crystal  space group  functional  shear modulus μ [GPa]  modulus of elasticity in tension [GPa]  Poisson's ratio σ  crystal density [g cm⁻³]  incompressibility K [GPa]  A^U
Ta4AlGe  I422  r²SCAN  117  294  0.26  13.5  204  0.38